Computed values

1. anatase-type stannic oxide: rigid-ion Morse (force field) Debye temperature derived from elastic moduli 459.9 K; vs measured: SnO2 (P42/mnm): Debye temperature = 570 K
2. Mg2CrTaN4 in P2/m, +0.75% uniaxial strain along [100]: HSE06 magnetic moment per atom 0.00 μB per atom